Calculated properties

α-cristobalite SiO2(101) with 4.9 single silanols per nm², reaction O-Fe(C5H5)* + H2S → O-Fe(SH)* + CpH (co-reactant's ligand exchange; following O-H* + FeCp2 → O-Fe(C5H5)* + CpH; the grafted Fe is bonded to one O and one OH of the surface), 1.63 nm² cell / ωB97M-V//r2SCAN+rVV10 (remark: not checked against measurements) / adsorption energy before reaction (negative if bound): -0.52 eV / reaction energy with both reactants and products at infinite separation: 0.12 eV / reaction energy ΔE, separated reactants → separated products, at the most favorable site found: 0.00 eV / product-complex energy relative to the separated reactants (products adsorbed, not yet desorbed): -0.53 eV / ΔE_des of the gaseous product: 0.65 eV
hydroxylated monoclinic-phase HfO2(-111) at 2.3 terminal plus 2.3 bridging OH per nm², reaction O-H* + SiH2(NHtBu)2 → O-SiH2(NHtBu)* + tBuNH2 (first ligand exchange), 1.31 nm² cell / RPBE//r2SCAN+rVV10 (remark: not checked against measurements; a more strongly bound state lies off this path; the gas binds more strongly elsewhere, from where a barrier would be higher) / reactant adsorption energy (negative if bound): 0.33 eV
H-terminated Si(100)-(2×1) with one H per dimer atom, reaction Si-H* + VCl4 → Si-VCl3* + HCl (ligand exchange on a hydrogen-ended surface), 1.18 nm² cell / HSE06-D3(BJ)//r2SCAN+rVV10 (remark: not checked against measurements) / adsorption energy before reaction (negative if bound): -0.49 eV / reaction energy with both reactants and products at infinite separation: 0.28 eV / product-complex energy relative to the separated reactants (products adsorbed, not yet desorbed): 0.11 eV / ΔE_des of the gaseous product: 0.17 eV
β-Si3N4(0001) with 6.0 NH2 and 6.0 NH per nm², reaction Ta-N-H* + TaCl5 → Ta-N-TaCl4* + HCl (next cycle's ligand exchange; following N-H* + TaCl5 → N-TaCl4* + HCl and then N-TaCl4* + NH3 → N-TaCl3(NH2)* + HCl and then N-TaCl3(NH2)* + NH3 → N-TaCl2(NH2)2* + HCl and then N-TaCl2(NH2)2* + NH3 → N-TaCl(NH2)3* + HCl and then N-TaCl(NH2)3* + NH3 → N-Ta(NH2)4* + HCl; the grafted Ta is bonded to one NH of the surface), 1.50 nm² cell / HSE06-D3(BJ)//r2SCAN+rVV10 with a ωB97M-V cluster correction (remark: not checked against measurements) / reactant adsorption energy (negative if bound): -2.26 eV / E_rxn (non-interacting reactants to non-interacting products): -1.27 eV / reaction energy ΔE from non-interacting reactants to adsorbed products, desorption not included: -1.67 eV / energy required to desorb the gaseous product: 0.39 eV
clean Ge(111)-2×2 adatom surface, reaction SnCl4(g) → SnCl3* + Cl* (dissociative adsorption; SnCl3 goes to the Ge rest atom and Cl to the Ge adatom) at an adatom and the nearest rest atom (bare Ge and bare Ge), 1.66 nm² cell / r2SCAN+rVV10 (remark: not checked against measurements) / adsorption energy before reaction (negative if bound): -1.22 eV / energy of reaction, from isolated reactants to product: -2.04 eV
hydroxylated rutile-SnO2(110) carrying 4.7 terminal OH nm⁻² and 4.7 bridging OH nm⁻², reaction O-Sn(tBu)(NMe2)2* + H2O → O-Sn(tBu)(NMe2)(OH)* + HNMe2 (co-reactant's ligand exchange; following O-H* + Sn(tBu)(NMe2)3 → O-Sn(tBu)(NMe2)2* + HNMe2; the grafted Sn is bonded to one O of the surface), 1.29 nm² cell / HSE06-D3(BJ)//r2SCAN+rVV10 (remark: not checked against measurements; sensitive to the slab's thickness) / adsorption energy before reaction (negative if bound): -0.66 eV / reaction energy ΔE, separated reactants → separated products, at the most favorable site found: -0.20 eV